Calculated properties

Crystal & Symmetry & Case & Theory & Remark & Result \\
\hline
Hg3ZnSe2Te2 & R3m & - & MACE-MPA-0 (machine-learned potential) & - & wavenumber of the lowest-lying optical phonon at the Brillouin zone centre (negative if imaginary) 21.47 cm^-1 \\
NbRu2RhAl2 (110) & P4mm & 8.6 Å thin film & hybrid DFT (HSE06) & - & theoretical bandgap 0.0 eV \\
iron dinitride & Pnnm & oxygen replacing nitrogen, 1 out of 16 & hybrid DFT (HSE06) & - & mean density of states in a window of roughly ±0.4 eV centred on EF 0.148 states/eV per atom \\
Pt2AgB & P21/m & - & r2SCAN+SOC & doubtful: it includes the strain energy of another functional's geometry & formation energy from the elements -0.2 eV atom⁻¹ \\